1. dissociation of adsorbed SiH3Cl into adsorbed SiH3 and adsorbed Cl on Ni-terminated δ-Ni2Si(100), axes ordered b < a < c, at a PF3 precoverage of 2.9 nm⁻², A = 1.05 nm²: harmonic transition-state theory on optB88-vdW//rev-vdW-DF2 (remark: the same calculation in rev-vdW-DF2 missed its lab check on clean surfaces' barriers; the barrier may be too high, as the path starts above the reactants' lowest state; the layer rearranges into a higher form than its reference, and a lower one may exist) decadic logarithm of the reactive sticking coefficient at 300 °C in the absence of blocking by the layer 0.0